Computed values

Within r²SCAN+rVV10, trigonal Mo4SSe4Te3 in P3m1 (+3% biaxial strain in the (0001) plane, other dimensions held) is found to have a frequency of the lowest Γ-point optical mode (negative values denote imaginary frequencies) of 14.14 cm^-1.

Within GGA-PBEsol, trigonal TiSiC2 in P3m1 (-1% biaxial strain in the (0001) plane) (remark: without LO-TO splitting) is found to have a highest-frequency Γ mode without LO–TO splitting of 814 cm^-1.

Within SevenNet-l3i5 (machine-learned potential), orthorhombic SnSi2CGe2 in Imm2 is found to have an enthalpy of formation of 0.20 eV/atom.

Within PBE+D3(BJ), hexagonal SiO2 in P6222 (-1% biaxial strain in the (0001) plane) is found to have a strain-induced change in total energy of 1.030 meV per atom and an average in-plane stress (tensile positive) of -1.207 GPa.

Within MS2, rhombohedral Zr6CN3 in R3 is found to have a calculated band-gap energy of 0.00 eV.

Within PET-OMAD-S (machine-learned potential), trigonal BePbSSe in P3m1 (remark: without LO-TO splitting) is found to have a highest-frequency Γ mode without LO–TO splitting of 456 cm^-1.

Within MACE-MPA-0 (machine-learned potential), rhombohedral BiIn2GaO6 in R3 is found to have a V/N of 13.0 Å3/atom.

Within r²SCAN, hexagonal MoReS4 in P-6m2 is found to have a near-Fermi-level density of states (DOS, window half-width ≈ 0.2 eV) of 0.413 states/eV per atom, a degree of spin polarisation around E_F of 75.13 % and a maximum site-projected spin moment of 0.784 μB.